First-principles data

## Si: the Si(001) surface with 1 C and 2 H added, and 2 Si removed, structure 6e1ddb
r²SCAN results
energy from the start: -2.01 eV

## SiO2: α-quartz with 2 H added, in charge state +2, structure c4cf99
PBEsol results
energy from the start: -0.14 eV

## Ru: the Ru(0001) surface with 4 Cl added, structure 0af9be
PBEsol results
energy from the start: -3.30 eV

## WS2: monolayer WS2 with 3 S removed, structure 4a26b2
r²SCAN results
energy from the start: -0.35 eV

## BN: monolayer hexagonal BN with 3 C added and 2 N removed, structure 9f57fb
PBEsol results
energy from the start: 1.07 eV

## Al2O3: α-Al2O3 with 1 C and 2 Ga added, and 1 Al and 1 O removed, in charge state −1, structure fc3af6
PBEsol results
energy from the start: -1.58 eV

## HfO2: the (−111) surface of monoclinic HfO2 with 1 N and 3 H added, and 2 O removed, structure fdd1df
PBEsol results
energy from the start: -1.45 eV

## ZrO2: monoclinic ZrO2 with 3 O removed, in charge state +1, structure 75a8e4
PBEsol results
energy from the start: 0.53 eV

## InP: InP with 1 Si and 2 H added, and 2 In removed, structure fbfd90
PBEsol results
energy from the start: 1.69 eV

## C: diamond with 4 H added, in charge state −1, structure 2710a4
r²SCAN results
energy from the start: -6.88 eV

## GaN: GaN with 1 C, 1 Mg and 1 H added, and 1 Ga and 1 N removed, in charge state −1, structure b07aed
r²SCAN results
energy from the start: -0.77 eV

## MoTe2: monolayer MoTe2 with 3 Mo added, structure 15b1d6
PBEsol results
energy from the start: 1.54 eV

## SiC: 4H-SiC with 1 Al and 2 C added, and 2 Si removed, in charge state −1, structure f22872
PBEsol results
energy from the start: -0.40 eV

## MgO: MgO with 2 B and 1 H added, and 2 Mg removed, in charge state +1, structure 1cae0a
PBEsol results
energy from the start: -1.80 eV

## AlN: AlN with 2 C and 1 H added, structure 7afd7b
r²SCAN results
energy from the start: -0.50 eV

## MoS2: monolayer MoS2 with 2 O and 1 H added, and 1 Mo removed, structure 59eac7
PBEsol results
energy from the start: 0.27 eV

## Ge: germanium with 2 O and 1 Si added, structure 9a8105
PBEsol results
energy from the start: 0.04 eV